Simulation summary

* orthorhombic Sn8CuY4 in Pmm2, no. 25, Sc at the Y position (site 3 of 4), 1 of 8 replaced: r²SCAN+D3(BJ) (remark: doubtful: it includes the strain energy of another functional's geometry) substitution energy 0.59 eV
* rhombohedral ZrHf2S3Se3 in R3, no. 146, vanadium at the Zr position, 1 of 4 replaced: HISS (remark: doubtful) calculated widest gap near the Fermi level 1.329 eV
* orthorhombic Ga3AgAu4La2 in C222, no. 21, Sn at the Ga position (4-fold site), 1 of 9 replaced: PBEsol substitution energy -0.29 eV
* BaMg2Si2 in I4/mmm, (100) surface, 9.2 Å film: vdW-DF-cx (remark: doubtful: it includes the strain energy of another functional's geometry) surface energy 1.13 J/m2